We ran HSE06 + one-dimensional multiphonon theory on W on Hf's site in monoclinic HfO2 (P21/c) (net spin 2 μB at charge 0 and 3 μB at charge -1) (remark: from an extrapolated curve; other routes probably dominate; such values missed their lab check badly, and real capture can be far faster) and found that its electron capture cross-section σ<sub>n</sub> at 300 K via direct multiphonon emission, defect charge q = 0 before capture is 6.6e-18 cm², its electron capture cross-section σ<sub>n</sub> at 150 K via direct multiphonon emission, defect charge q = 0 before capture is 3.7e-18 cm², its electron capture cross-section σ<sub>n</sub> at 450 K via direct multiphonon emission, defect charge q = 0 before capture is 8.8e-18 cm², its direct multiphonon electron capture coefficient at 300 K for the defect in charge state 0 is 6.2e-11 cm³/s and its E<sub>a</sub> of the electron capture cross section around 300 K, defect initially in charge state 0 is 0.02 eV.